Simulation summary

## H-terminated Si(111) (initially one H per surface Si) with 0.9 H atoms per nm² replaced by Cl, recoil ejection of Cl from the surface, one trajectory with 4.894 eV imparted along the outward normal to the topmost atom, Cl, held to the surface by 1 Cl-Si bond, 1.15 nm² surface cell at 0 K
r²SCAN molecular dynamics results
backward pull on the Cl atom 10.29 fs into the trajectory: 2.59 eV/Å
backward pull on the Cl atom 22.83 fs into the trajectory: 2.22 eV/Å
backward pull on the Cl atom 38.23 fs into the trajectory: 1.67 eV/Å
backward pull on the Cl atom 55.83 fs into the trajectory: 0.92 eV/Å
backward pull on the Cl atom 80.03 fs into the trajectory: 0.33 eV/Å